Computed values

At the r²SCAN level, CaHfIr in P4/nmm shows a cell volume per atom of 24.4 Å³ per atom.

According to r²SCAN, Na3Tb2BiS6 in C2/m, no. 12 has a cell volume per atom of 23.2 Å³ per atom.

According to r²SCAN, Nb2Ag in Fmmm has a cell volume per atom of 17.6 Å³ per atom.

At the r²SCAN level, La2Ni4PdSi3 in P-4m2 shows a cell volume per atom of 16.4 Å³ per atom.